Simulation summary

compound & space group & case & method & remark & result \\
\hline
Ta2O5 (tantalum pentoxide) & Pmma & (203)-oriented surface, terminated by 2 O, with TaO2 beneath, from the bulk band edges & HSE06 hybrid DFT & - & ionization energy 7.2 eV \\
RuSi0.625Ge0.375 & P213 & random alloy & r2SCAN meta-GGA & - & volume 14 Å³ per atom \\
Ca2Ta2O7 (calcium pyrotantalate) & C2/m & Ta_Ca & r²SCAN with HSE06 band edges & - & transition level above valence band (0/-1) 5.12 eV; transition level below conduction band (0/-1) 1.13 eV \\
DyPd2Si2 & I4/mmm & (103) surface, ending in Pd over Si & r2SCAN meta-GGA & - & surface energy 1.4 J/m² \\
hexagonal rubidium magnesium fluoride & P6_3/mmc & V_F, site 6h at 0.52 0.04 0.25, in the growth that favours it most & r²SCAN with HSE06 band edges & further charges may be stable & formation energy with Fermi level in mid gap -1.31 eV \\
(001)-oriented NbRuP surface & Pnma & Ru-terminated, with P beneath & r2SCAN meta-GGA & - & tensile surface stress averaged over directions 3.3 N/m \\
Ca5Si3 & I4/mcm & (112) surface, ending in half a plane of Ca over Ca & r2SCAN meta-GGA & - & surface energy 0.8 J/m² \\
(111)-oriented L21 ScPt2In surface & - & Pt-terminated, with Sc beneath & r2SCAN meta-GGA & - & work function 4.5 eV \\